Formula	Functional	Remark	Work of separation [J m⁻²]	min(W<sub>sep</sub>, 2γ_metal) [J m⁻²]	Contact angle [°]
V(110) on HfO2(110) (polar orthorhombic hafnia structure)	r2SCAN+rVV10	this method failed a lab check: a work of adhesion's change between two substrates	2.50	2.50	98